Simulation summary

formula, space group, system, method, remark, result
beta-MoSi₂, P6₂22, Taᵢ, r²SCAN with HSE06 band edges, "an unsure finite-size correction; a lower state may be missing; the guest may have taken a host atom's site; spin-orbit coupling matters here, and is left out; less sure for a partly filled d or f shell; this method missed its lab check", E(+/-) - E_VBM 0.30 eV; E_CBM - E(+/-) 0.23 eV
diamond-cubic Ge, Fd-3m, "As on Ge's site, charge +1, no free-carrier scattering, 1e20 defects/cm³", r²SCAN + T-matrix and Boltzmann transport, this method missed its lab check on dopants that give free carriers, average inverse relaxation time for phonon-defect scattering at 0.5 THz (force-constant change ΔK only) 0.00063 ns⁻¹; average inverse relaxation time for phonon-defect scattering at 1 THz (force-constant change ΔK only) 0.014 ns⁻¹; average inverse relaxation time for phonon-defect scattering at 1.5 THz (force-constant change ΔK only) 0.11 ns⁻¹; average inverse relaxation time for phonon-defect scattering at 2 THz (force-constant change ΔK only) 1.7 ns⁻¹; average inverse relaxation time for phonon-defect scattering at 3 THz (force-constant change ΔK only) 3.0 ns⁻¹; average inverse relaxation time for phonon-defect scattering at 4 THz (force-constant change ΔK only) 0.98 ns⁻¹
OH-terminated amorphous SiO₂ (4.1 OH nm⁻²), -, "tetrakis(tert-butoxo)hafnium adsorbed on a full inhibitor layer of bis(dimethylamino)dimethylsilane (bound by SiMe2(NMe2)2 + H* → SiC4H12N* + C2H7N; 2.1 per nm²), 1.45 nm² supercell", ωB97M-V//r²SCAN+rVV10, not checked against measurements; crowded by its periodic images; one patch of a glass that a learned potential made; the slab has a lower form, "adsorption energy for molecular (undissociated) adsorption, negative if favorable -1.08 eV"
amorphous 1:1:2 indium-gallium-zinc oxide, -, "O atom (bonded to 1 In, 1 Ga and 2 Zn; 3.13 Å from the defect) at interstitial H (charge -1; as a hydroxyl; nearest metals Zn at 2.4 Å, Zn at 2.4 Å, Zn at 2.5 Å, Ga at 2.8 Å and In at 3.0 Å)", DFT (r2SCAN), "such values missed their lab check; a learned potential made the glass; it may ionize in a larger cell; metals trap two of the electrons, and in HSE06 such forms are almost never as stable as charge +1", ¹⁷O quadrupole coupling C_Q (eQV_zz/h) 3.42 MHz; asymmetry parameter η of the electric field gradient tensor 0.27
Cu at the Σ3 (112)[1-10] symmetric tilt grain boundary (coherent twin) in bcc Mo, -, "substituting for Mo, 2.74 solute atoms per nm²", LAK + Landauer transport, the same calculation in r2SCAN missed its lab check on pure metals' clean boundaries; may not be converged, "RA_doped − RA_clean 0.144 fΩ m²; AR 0.820 fΩ m²; average electron reflection coefficient 48.6 %; area-normalised Landauer conductance, G/A 0.5925 ×10¹⁵ S/m²"
ThCr2Si2-type BaNi₂As₂, -, r²SCAN geometry, PBEsol + Boltzmann transport with a constant relaxation time, the same calculation in r2SCAN missed its lab check on Hall coefficients for a constant mean free path; a component's sign depends on the scattering that is assumed; so anisotropic that a polycrystal's value can lie far from the mean, "normal Hall coefficient at 295 K (low field along a, negative for n-type conduction) -0.763 ×10⁻¹⁰ m³/C; weak-field ordinary Hall constant at 295 K for a c-axis field (positive if hole-like) -0.193 ×10⁻¹⁰ m³/C; orientationally averaged weak-field ordinary Hall coefficient at 295 K -0.573 ×10⁻¹⁰ m³/C"
V, Im3̄m, "H at a vacancy trap site, H at a site neighboring 5 V", DFT (r2SCAN), "run without spin, though r2SCAN would give the crystal moments", partial charge on hydrogen from Bader analysis -0.61 e; QTAIM atomic basin volume of H 5.4 Å³
amorphous SiO₂ layer between (001)-oriented TiN electrodes with an additional 1.7 oxygen atoms per square nanometre, -, Si atom (bonded to 3 O at 1.59 to 1.74 Å and 1 Si at 2.36 Å; 1.4 Å from the defect's centre; 2.9 Å into the amorphous SiO2 from the electrode's outer plane) at an O vacancy (3.8 Å into the amorphous SiO2 from the electrode's outer plane) in a stack, r²SCAN ΔSCF, atoms' shifts narrowly missed their lab check; one small model of the interface; the oxide's binding energies are probably too high, BE(Si 2p) from the Fermi level after calibration against a single measured line 102.43 eV
"tetragonal (P42/nmc) HfO2 with Al on 12.5% of the cation sites and compensating vacancies on 3.12% of the O sites, with the dopants clustered on neighbouring sites", -, "relaxed lattice, Hf₂₈Al₄O₆₂ simulation cell", DFT-PBEsol, "not checked against measurements; the tetragonal cell is distorted, and is tetragonal only on average", shortest pseudocubic lattice parameter 5.017 angstrom; intermediate pseudo-cubic cell parameter 5.038 angstrom; longest edge of the pseudocubic cell 5.189 angstrom
the gas-phase dissociative electron attachment e⁻ + SOBr → SO⁻ + Br, -, -, CCSD(T)//ωB97X-D3(BJ), not checked against measurements, 0 K thermochemical limit for the reaction 0.63 eV
a 4-atom Ni cluster on bare GaN(10-10), -, "lowest form found, unreacted with the surface", HSE06+D3(BJ)//r²SCAN+rVV10, the same calculation in r2SCAN+rVV10 missed its lab check, energy released per atom when isolated adatoms aggregate into the cluster (positive if exothermic) 0.54 eV; binding energy per atom relative to free atoms (positive = bound) 3.01 eV; energy to split into supported clusters of 2 and 2 atoms 0.32 eV
elementary step cyclo[C(C(C)(CH₂))CHCHC(CH₂)CHCH]* -> cyclo[C(C(C)(CH))CHCHC(CH₂)CHCH]* + H* on the Ru(0001) surface, -, -, rev-vdW-DF2, -, C-H separation at the saddle point for the dissociating bond 1.66 angstrom; TS imaginary mode frequency with a frozen slab (absolute value) 847 1/cm; Bader charge on the adsorbate in the transition state (net) -1.24 e; E_ZPE(TS) − E_ZPE(IS) -0.18 eV
amorphous InGaZnO4 of low density (5.24 g/cm³), -, "O atom (bonded to 2 In and 1 Ga; 3.20 Å from the defect) at an O vacancy (charge +2; the missing O was bonded to 1 Ga and 2 Zn; nearest metals Zn at 1.9 Å, Zn at 2.0 Å, Ga at 2.2 Å, Zn at 3.3 Å and Ga at 3.5 Å)", HSE06 on r²SCAN geometries, such values missed their lab check; a learned potential made the glass, ¹⁷O quadrupole coupling C_Q (eQV_zz/h) 5.52 MHz
In-Zn-O in the amorphous phase (In:Zn at. ratio 1:2), -, "O atom (bonded to 2 In and 2 Zn; 2.73 Å from the defect) at an O vacancy (charge 0; the missing O was bonded to 2 In and 2 Zn; nearest metals Zn at 1.7 Å, In at 1.8 Å, In at 2.1 Å, Zn at 2.9 Å and Zn at 3.5 Å)", LAK on r²SCAN geometries, such values missed their lab check; a learned potential made the glass; it may ionize in a larger cell, ¹⁷O quadrupole coupling C_Q (eQV_zz/h) 1.69 MHz
gas-phase reaction GaF3 → GaF2 + F, -, -, r²SCAN-D4//PBE0-D3(BJ), not checked against measurements, bond dissociation enthalpy at 298 K 491.0 kJ mol⁻¹
OH-terminated amorphous HfO₂ (6.7 OH nm⁻²), -, "reaction C4H12NOSi* + H2O → C4H13NOSi + OH* at a full inhibitor layer of bis(dimethylamino)dimethylsilane (bound by SiMe2(NMe2)2 + H* → SiC4H12N* + C2H7N; 1.7 per nm²), 1.19 nm² supercell", r²SCAN+rVV10, one patch of a glass that a learned potential made, H–O separation at the saddle point for the bond that forms 1.11 angstrom; O–Hf separation at the saddle point for the bond that forms 2.20 angstrom; O–H separation at the saddle point for the bond that breaks 1.32 angstrom; O–Hf separation at the saddle point for the bond that breaks 2.35 angstrom; lower bound on the imaginary frequency of the transition state 187 1/cm; ZPE(TS) − ZPE(separated reactants) 0.03 eV